DFT results

interstitial H in amorphous In-Ga-Sn oxide (In:Ga:Sn = 4:1:1) (155-atom sample no. 1) was studied in r2SCAN + transition-state theory (remark: a learned potential made the glass; not checked against measurements), where its kinetic isotope effect for diffusion, DH/DD, at 100 °C equals 1.7.
Within r2SCAN + transition-state theory, interstitial H in amorphous InGaZnO4 of low density (5.53 g/cm³) (168-atom sample no. 4) (remark: a learned potential made the glass; not checked against measurements) is found to have a kinetic isotope effect for diffusion, DH/DD, at 100 °C of 1.2 and a kinetic isotope effect for diffusion, DH/DD, at 200 °C of 1.4.
interstitial H in amorphous Sn-Zn oxide (Sn:Zn = 1:2) (154-atom sample no. 3) was studied in r2SCAN + transition-state theory (remark: a learned potential made the glass; not checked against measurements), where its kinetic isotope effect for diffusion, DH/DD, at 100 °C equals 2.3, its kinetic isotope effect for diffusion, DH/DD, at 200 °C equals 2.0, its kinetic isotope effect for diffusion, DH/DD, at 300 °C equals 1.8 and its kinetic isotope effect for diffusion, DH/DD, at 400 °C equals 1.7.
Within r2SCAN + transition-state theory, interstitial H in amorphous Ga-Zn oxide (Ga:Zn = 1:2) (156-atom sample no. 1) (remark: a learned potential made the glass; not checked against measurements) is found to have a kinetic isotope effect for diffusion, DH/DD, at 100 °C of 2.4 and a kinetic isotope effect for diffusion, DH/DD, at 200 °C of 2.0.